Computed values

| formula | space group | system | functional | result |
|---|---|---|---|---|
| OsCrSr₂O₆ | I4/m | - | r2SCAN+U | V/N 11.9 Å^3/atom |
| Cr₂La₂B₃ | P-1 | - | r2SCAN meta-GGA | V/N 15.9 Å^3/atom |
| V₅NbC₃ | C2/m | (10-1) surface | r2SCAN meta-GGA | work function Φ 3.34 eV |
| SnCa₄O₅ | P-3m1 | - | r2SCAN meta-GGA | ρ_calc 4.16 g cm⁻³; E_compound − E_competing phases 235 meV per atom; cohesive energy per atom 5.23 eV atom⁻¹ |
| AlBe₂MnNb₂ | Cmcm | - | r2SCAN meta-GGA | ρ_calc 5.83 g cm⁻³; cohesive energy per atom 4.79 eV atom⁻¹; D(EF) 0.671 per eV per atom |
| WNbInN₄ | Imm2 | - | r2SCAN meta-GGA | ΔEf -0.54 eV atom⁻¹ |
| FeMn₃Ti₂ | P6₃/mmc | - | r2SCAN meta-GGA | calculated VBM–CBM gap 0.00 eV |
| Cu3ZnBeO5 | P42mc | - | HSE06 hybrid DFT | average altermagnetic spin splitting (HSE06) 0.305 eV |
| CsGe | I41/acd | - | HSEsol | net magnetization 0.00 μB/atom |
| MnCo₃Y₄O₁₄ | R-3m | - | r2SCAN+U | V/N 10.9 Å^3/atom |
| BeTiN2 | I-42d | - | r2SCAN+rVV10 | net magnetization 0.00 μB/atom |
| NbSbSe₄ | C2/c | - | r2SCAN+rVV10 | calculated Eg^dir 0.60 eV |